Simulation summary

With LDA, we obtain for the iron cobalt boride Fe5Co3B4 (Cm) (ε_biax = -0.8% in the (010) plane) a spin polarisation near the Fermi level of -16.16 %, a largest spin moment on one atom of 1.611 μB, an energy relative to the unstrained cell of 1.927 meV/atom and a mean in-plane stress, positive in tension of -4.270 GPa.